Simulation summary

Within MACE-MPA-0 (machine-learned potential), Hf5TiC2N4 (P-3m1) is found to have a polycrystalline shear modulus in the Voigt-Reuss-Hill approximation of 159.5 GPa, a VRH-averaged elastic modulus E of 399.1 GPa, a C<sub>11</sub> of 478.1 GPa, a C<sub>12</sub> of 157.8 GPa, a C<sub>13</sub> of 173.2 GPa and a C<sub>33</sub> of 443.6 GPa.